AsCd4ISe2 (Aem2, no. 39) by DFT-r2SCAN → electron effective mass 0.08 mₑ
C3Hf3N2Nb2 (I4/mmm, no. 139) by N12 → atomic volume 11 Å³ per atom
N5Sc4Y (R-3m, no. 166), +1% uniaxial strain along [1-100] by DFT-r2SCAN → average transverse strain -0.182 %
Ga3SSe2 (P3m1, no. 156), at 3 GPa by r2SCAN+D3(BJ) → Hill-averaged shear modulus GH 30.76 GPa, Hill-averaged Young's modulus 78.02 GPa, elastic tensor component C11 130.7 GPa, elastic tensor component C12 40.39 GPa, elastic tensor component C13 27.60 GPa
FeNiPt6 (I4/mmm) by DFT-PBEsol → atomic volume 14 Å³ per atom
CdP2Pb (P-4m2, no. 115) by SevenNet-l3i5 (machine-learned potential) → lowest optical-branch frequency at the BZ center (negative for an imaginary mode) 53.28 cm-1
Ge2Hf (Cmcm, no. 63) by DFT-HSE06 (remark: doubtful: it includes the strain energy of another functional's geometry) → heat of formation -0.5 eV atom⁻¹
Al3GaIn3P7 (R3m, no. 160), +1% biaxial strain in the (0001) plane by DFT-r2SCAN → electron effective mass 0.17 mₑ
Ga2TeSe (P63mc), +0.8% biaxial strain in the (0001) plane by rev-vdW-DF2 → lowest optical-branch frequency at the BZ center (negative for an imaginary mode) 22.58 cm-1
AlCo3Zn2 (I4/mmm, no. 139) by PET-OMat-S (machine-learned potential) → heat of formation -0.2 eV atom⁻¹
AlLaPd (P-6m2, no. 187) by rev-vdW-DF2 → atomic volume 23 Å³ per atom
6R-Se2Ta, at 4.5 GPa by DFT (LDA) → theoretical bandgap 0.0 eV; vs experimental value: Se2Ta (phase not stated) at ambient pressure: band gap 0 eV (a metal, no gap)
C12H12S4 (P21/c, no. 14), at 4 GPa by TASK → harmonic mean of the directional hole effective masses 0.627 mₑ
AsGaIn4Sb4 (Cm, no. 8) by DFT-PBEsol → theoretical bandgap 0.0 eV
AlB2-type B2Nb, +2.4% biaxial strain in the (10-10) plane by DFT-HSE06 → atomic volume 9 Å³ per atom
Ba2P3Pd2Pt2 (I-4m2, no. 119) by DFT-r2SCAN → theoretical bandgap 0.0 eV